Computed values

r²SCAN run on 4H-ZnS [P63mc] finished: calculated smallest direct gap = 2.757 eV [measured: band gap = 3.85 eV (4H)]
GGA-PBEsol run on TiVRh [P2/c], +3% biaxial strain in the (001) plane, other dimensions held finished: near-Fermi-level density of states (DOS, window half-width ≈ 0.4 eV) = 1.111 states/eV per atom, strain-induced change in total energy = 31.45 meV/atom, average in-plane stress (tensile positive) = 11.07 GPa
DFT-LDA run on TiWAl6 [C2/m] finished: calculated VBM–CBM gap = 0.00 eV
SCAN+rVV10 run on YAgSe2 [C2/m], -1.5% biaxial strain in the (100) plane finished: hole conductivity effective mass (directional harmonic mean) = 0.378 mₑ
HSE06+D3 run on C4H10N4O2 [P-1] finished: distance from nitrogen to the furthest atom in its first coordination sphere = 1.021 Å
HSE run on LuHfZr2N4 [P2/m] finished: calculated VBM–CBM gap = 0.00 eV
r²SCAN run on LiAgSi2 [P-6m2] finished: formation energy from the elements = 0.64 eV atom⁻¹
DFT-LDA run on Mn2IrO4 [Imma], Imma order with 46% unlike pairs (remark: not the ground state; doubtful: it includes the strain energy of another functional's geometry) finished: formation energy from the elements = -1.19 eV atom⁻¹